Calculated properties

compound; space group; case; functional; remark; highest stable charge state q_max [e]; lowest stable charge state q_min [e]
HfO2; Pca21; F on O's site next to a vacancy of O; HSE06 hybrid DFT; shallow levels aren't counted; 3; -3